Compound & Symmetry & System & Functional & Remark & Electron affinity [eV] & measured \\
\hline
SnSiO4(110) surface & No. 20 & 15.3 Å film & PBE & - & 5.66 & - \\
zinc blende CdTe(110) surface & No. 216 & 11.6 Å film & PBEsol & - & 3.93 & CdTe (F-43m): electron affinity = 4.5 eV (300 K) \\
InAl2P2As(11-20) surface & No. 156 & 4.0 Å film & HSE06@PBE & - & 3.42 & - \\
BaSrCl4(101) surface & No. 123 & 12.3 Å film & PBEsol & - & 1.97 & - \\
CuBiOTe & P4/nmm & (100) surface, 8.0 Å film & PBEsol & - & 3.73 & - \\
skippenite (Bi2Se2Te) & No. 166 & free-standing 2D crystal, 2 layers & PBE+D3(BJ) & - & 4.77 & - \\
Al3P2As(010) surface & No. 44 & 17.6 Å film & PBE0@PBE & - & 4.04 & - \\
SiO2(100) surface & No. 33 & 5.1 Å film & PBEsol & - & 2.75 & SiO2 (amorphous): electron affinity = 0.9 eV (300 K, approximate) \\
Rb3Bi(0001) surface & No. 194 & 17.4 Å film & revPBE+D3(BJ) & - & 1.96 & - \\
SnSi2(010) surface & No. 44 & 18.6 Å film, hydrogen-capped & HSE06@PBE & - & 3.69 & - \\
fluorite SrF2(110) surface & - & 8.0 Å film & PBEsol & - & 0.86 & - \\
beta-Nb3Br8 & - & free-standing 2D crystal, 2 layers & HSE06@PBE & - & 4.01 & - \\
monoclinic HfO2(010) surface & No. 14 & 5.2 Å film & HSE06@PBE & - & 1.64 & HfO2 (phase not stated): electron affinity = 2.5 eV \\
In3P2As(010) surface & No. 44 & 18.9 Å film & LDA & - & 4.67 & - \\
Pb2SSe(010) surface & No. 12 & 4.2 Å film & LDA & - & 3.47 & - \\
W2Mo2Se7Te & No. 6 & free-standing 2D crystal, 1 layer & LDA & doubtful & 4.04 & - \\